{"formula": "CuSn2Sb3", "sg": "Cc", "case": "at 2 GPa", "xc": "DFT (r2SCAN)", "V/N [Å³ per atom]": 31}